Calculations on SmFe5In (P63/mmc) with PBE yield a lattice constant a of 5.007 Å and a lattice constant c of 20.08 Å. Calculations on CoRuSi4 (#123) (P = 16 GPa) with LDA yield a density of states within about 0.2 eV of the Fermi level of 0.355 states/eV per atom. Calculations on Pt3CoNi8 (Pmmm) with PET-OMat-S (machine-learned potential) yield a shear modulus (Hill average) of 92.18 GPa and a Young's modulus (Hill average) of 239.8 GPa. With GLLB-SC, we obtain for 3R-molybdenum ditelluride a hole mass (harmonic mean over directions) of 1.517 m_e.